Computed values

Formula, Case, Theory, Remark, Shift in the slab cell's dipole moment caused by adsorption (positive end towards vacuum counted as positive) [e Å], Shift in the adsorption energy due to zero-point vibrations [eV], Entropy of adsorption in the harmonic approximation at 250 °C and 1 bar [J/(mol K)]
a-SiO2 (4.1 OH/nm²) after the reaction O-H* + Ru(tmm)(CO)3 → O-Ru(CO)3(tmm·H)*, "H2 adsorbed, 1.45 nm² supercell", r2SCAN+rVV10, one patch of a glass that a learned potential made; the slab has a lower form, -0.01, 0.07, -83